Q: What does r²SCAN + one-dimensional multiphonon theory with HSE06 coupling give for an As-on-Zr substitution (As(Zr)) in monoclinic ZrO2 (P21/c, #14) (spin state with total moment 0 μB for defect charge +1 and 1 μB for defect charge 0) (remark: one charge is never the lowest (negative U); the carrier changes its orbital on the way; the host also self-traps holes; depends on where the coupling is taken; such values missed their lab check badly, and real capture can be far faster)?
A: The σ_p (direct multiphonon, 300 K, q = 0) is 1.9e-15 cm².

Task: estimate the r²SCAN + one-dimensional multiphonon theory with HSE06 coupling result for a La–vacancy defect pair (La(Al)–V(O)) in corundum (Al2O3) (total magnetic moment 0 μB for q = +2 and 1 μB for q = +1, metastable configuration at q = +2) (remark: other routes probably dominate; such values missed their lab check badly, and real capture can be far faster).
Answer: electron capture cross-section σ_n at 300 K via direct multiphonon emission, defect charge q = +2 before capture 7.1e-23 cm²

Task: estimate the HISS + one-dimensional multiphonon theory with HSE06 coupling result for an As–As defect pair (As(N)–As(N)) in wurtzite GaN (P63mc, #186) (spin state with total moment 0 μB for defect charge +2 and 1 μB for defect charge +1) (remark: depends on where the coupling is taken; such values missed their lab check badly, and real capture can be far faster).
Answer: σ_p (direct multiphonon, 300 K, q = +1) 2.5e-17 cm²

Q: What does HSE06 + one-dimensional multiphonon theory give for a vacancy of O in rutile GeO2 (P42/mnm) (net spin 1 μB at charge +1 and 0 μB at charge 0) (remark: one charge is never the lowest (negative U); from an extrapolated curve; near or past the s-wave limit, so it only shows fast capture; such values missed their lab check badly, and real capture can be far faster)?
A: The electron capture cross-section σ_n at 300 K via direct multiphonon emission, defect charge q = +1 before capture is 2.4e-12 cm², the electron capture cross-section σ_n at 150 K via direct multiphonon emission, defect charge q = +1 before capture is 5.2e-12 cm², the electron capture cross-section σ_n at 450 K via direct multiphonon emission, defect charge q = +1 before capture is 1.5e-12 cm², the electron capture coefficient C_n at 300 K by direct multiphonon capture, initial charge state +1 is 5.4e-05 cm³/s and the activation energy of the electron capture cross-section near 300 K, charge state +1 is -0.03 eV.